## tetragonal Pd₈Fe (space group I4/mmm), (301)-oriented surface
r²SCAN results
remark: on (301), next to Pd
DFT-r2SCAN reaction barrier for H₂S dissociation from the adsorbed molecular precursor: 0.16 eV
E_ads(dissociated H₂S, adjacent fragments, r2SCAN): -1.58 eV

## cubic SnPdLi₂ (space group F-43m), (111)-oriented surface
r²SCAN results
remark: on the first side of (111), S next to Li, H to Pd
DFT-r2SCAN reaction barrier for H₂S dissociation from the adsorbed molecular precursor: 0.08 eV

## La2Pt4AlSi3 (space group P-4m2), (100) surface
r²SCAN results
remark: on the LaPt2AlSi side of (100), S nearest to La, H to Pt
DFT-r2SCAN reaction barrier for H₂S dissociation from the adsorbed molecular precursor: 0.22 eV
energy of the H₂S dissociation transition state with the r2SCAN functional: -0.585 eV

## hexagonal In₃Pt₂Y₃ (space group P-62m), (11-21)-oriented surface
r²SCAN results
remark: on the YPt side of (11−21), S next to Y, H to Pt and Y
DFT-r2SCAN reaction barrier for H₂S dissociation from the adsorbed molecular precursor: 0.02 eV
E_ads(dissociated H₂S, adjacent fragments, r2SCAN): -1.96 eV
energy of the H₂S dissociation transition state with the r2SCAN functional: -0.657 eV